crystal, symmetry, functional, N(E) within ~0.2 eV of E_F [states/eV per atom]
W₅MoNi₂, P4̄m2, r2SCAN+rVV10, 1.002